First-principles data

Compound & Space group & Case & Method & Remark & Result \\
\hline
GaAs(110) (clean surface) & - & C atom (bonded to 2 O and C) of intact adsorbed acetic acid, coverage 0.74 per nm² & r2SCAN on r2SCAN+rVV10 geometries & - & Bader atomic charge q(C) in the electronic ground state 1.58 e \\
alpha-AlF$_3$ & #167 & oxygen at the fluorine position (O$_\text{F}$) & HSE06 hybrid DFT & - & d$_{NN}$(O–Al) at q = +1 2.03 Å; O displacement from the ideal lattice site, charge state +1 0.12 Å; d$_{NN}$(O–Al) at q = 0 1.86 Å; O displacement from the ideal lattice site, charge state 0 0.08 Å; d$_{NN}$(O–Al) at q = -1 1.68 Å; O displacement from the ideal lattice site, charge state -1 0.10 Å \\
alpha-Al$_2$O$_3$ & - & gold interstitial defect (Au$_\text{i}$), net spin 0 μB at charge +1 and 1 μB at charge 0, in a metastable form at charge +1 & DD-r2SCAN + one-dimensional multiphonon theory with HSE06 coupling & one charge is never the lowest (negative U); from an extrapolated curve; other routes probably dominate; such values missed their lab check badly, and real capture can be far faster & σ$_n$ (direct multiphonon, 300 K, q = +1) 9.7e-18 cm² \\
a-LaAlO$_3$ & - & reaction La-O + NH3 → La-NH2 + H-O of one molecule with one La-O bond, at one 2.79 Å bond picked for a low transition state, with the attacked La bonded to 6 O, and the leaving O to 4 La at angles of 87°, 127° and 130° to the bond, with the molecule beside it, before it reacts & r2SCAN+rVV10 & a learned potential made the glass; other bonds change too & Bader charge on La at the site of attack 2.11 e; q$_{Bader}$(leaving O) -1.34 e; QTAIM charge of the molecule's N atom -1.47 e; Bader effective charge of the H atom that undergoes transfer 0.44 e \\
Si & Fd-3m & N on Si's site at the 30° Shockley partial, Burgers vector 1/6⟨112⟩, line along ⟨110⟩, glide plane (111), core structure: glide set, with its core atoms paired along the line, one defect per 15.4 Å of line & HSE06 on r2SCAN geometries & the same calculation in r2SCAN missed its lab check & defect–dislocation binding energy for q = 0, positive for attraction 1.27 eV; defect–dislocation binding energy for q = +1, positive for attraction 1.15 eV \\
amorphous SiO$_2$ surface with an OH density of 4.1 nm⁻² & - & reaction Mo(CO)6 → Mo(CO)5* + CO at a full inhibitor layer of butyl(dimethylamino)dimethylsilane (bound by SiMe2(nBu)(NMe2) + H* → SiC6H15* + C2H7N; 2.1 per nm²), 1.45 nm² cell & r2SCAN+rVV10 & one patch of a glass that a learned potential made; the slab has a lower form & Bader charge of the reacting O atom at the transition state -1.47 e; Bader charge of the reacting Mo atom at the transition state 1.41 e; Bader charge of the reacting C atom at the transition state 1.18 e \\
the gas-phase dissociative electron attachment e⁻ + WHF4 → WHF3⁻ + F & - & - & CCSD(T)//ωB97X-D3(BJ) & not checked against measurements; a ground state's spin is unsure & reaction threshold energy from thermochemistry at 0 K 3.34 eV \\
wurtzite GaN & - & tungsten interstitial defect (W$_\text{i}$), net spin 1 μB at charge +3 and 2 μB at charge +2, in a metastable form at charge +2 & DD-r2SCAN & - & transition level ε(+3/+2) measured from the VBM 2.24 eV; transition level ε(+3/+2) measured down from the CBM 1.45 eV \\
reaction Ti(N(CH3)2)N* → TiN* + N(CH3)2* on N/Ti-terminated TiN(100) & - & - & harmonic transition-state theory on RPBE//rev-vdW-DF2 & - & log10 k$_{fwd}$ (s⁻¹) at 200 °C -6.5; log10 k$_{fwd}$ (s⁻¹) at 300 °C -3.1; log10 k$_{fwd}$ (s⁻¹) at 400 °C -0.7; log10 of the reverse rate constant in s⁻¹ at 300 °C, per site at unit coverages 5.0 \\
Sn_ads on free-standing monolayer puckered SnSe & - & - & HSE06 hybrid DFT & such values missed their lab check & transition level ε(0/-1) measured from the VBM 1.38 eV; transition level ε(0/-1) measured down from the CBM 0.22 eV; defect level ε(0/-1) with respect to the vacuum level -3.39 eV \\
clean W(110) & - & tetrakis(ethylmethylamido)hafnium adsorbed on a full inhibitor layer of 3-hexyne (bound by hexyne → C6H9* + ½ H2; 3.4 per nm²), less one molecule per cell,, 1.48 nm² cell & r2SCAN+rVV10 & not checked against measurements & molecular E$_{ads}$, negative for exothermic adsorption -1.00 eV \\
cyclo[CCCH(O)CHCHCH]_ad → CHCHCHCCCHO_ad on the (211) surface of Ir & - & - & rev-vdW-DF2 & - & transition-state C–C bond length for the bond being broken 2.22 Å; imaginary frequency of the transition state (magnitude, rigid slab) 410 cm-1; Q$_{ads}$^TS (Bader, net) -0.81 e; E$_{ZPE}$(TS) − E$_{ZPE}$(IS) -0.09 eV \\